SnMo<sub>2</sub>C in P-6m2, #187 | HSE | bulk elastic modulus 214 GPa
V<sub>4</sub>WSc in F-43m, #216 | HSE12 (remark: without LO-TO splitting) | highest-frequency Γ mode without LO–TO splitting 265 cm⁻¹